Calculated properties

a mean-field microkinetic model on RPBE//rev-vdW-DF2 (worse than guessing on published processes) predicts that thermal atomic layer deposition of CoSi₂ from CoCl₂ followed by SiH₂Cl₂ on the mixed Co/Si-terminated CoSi₂(110) surface (doses: 10 Pa for 2 s then 100 Pa for 10 s, with 5 s purges) (remark: this model missed its lab check; growth may be false or begin too cold, as the functionals may put it too far downhill; growth from the precursor alone may be false; some by-products' volatility is assumed; saturation is unsure, as dense layers rebuild the surface; self-limited growth, off the film's composition; the amount may depend on the film's assumed reach) has a net Co growth per cycle (300 °C) of 3.6 atoms/nm², a net Si growth per cycle (300 °C) of 3.6 atoms/nm², a net Co growth per cycle (400 °C) of 7.1 atoms/nm² and a net Si growth per cycle (400 °C) of 7.1 atoms/nm². a mean-field microkinetic model on rev-vdW-DF2 (worse than guessing on published processes) gives thermal ALD of Co on Co(0001) from Co(tmeda)Cl2, then O2, then NH3 (doses: 10 Pa for 2 s then 100 Pa for 10 s then 100 Pa for 10 s, with 5 s purges, tmeda: tetramethylethylenediamine) (remark: this model missed its lab check; depends on steps whose barriers are unknown; may miss an oxide, with no Hubbard U; the model has no sink for the precursor's carbon, so any that stays limits growth; no growth of Co; that may be false, as this functional puts deposition too far uphill) a net Co growth per cycle (300 °C) of 0.00 atoms/nm² and a net Co growth per cycle (400 °C) of 0.14 atoms/nm².